{"formula": "Ca4 N2 S1", "sg": "#63", "xc": "r2SCAN+rVV10", "crystallographic density Dx [g/cm^3]": 2.80, "signed distance to the hull of all other phases (positive above) [meV/atom]": 12, "cohesive energy [eV/atom]": 4.49}
{"formula": "monoclinic Ir4Si5(001) grown on cubic TiN(100)", "xc": "r2SCAN+rVV10", "work of separation per unit area [J m⁻²]": 2.01, "minimum atom–atom distance between film and substrate [Å]": 1.77, "contact potential difference V_CPD [eV]": 1.63}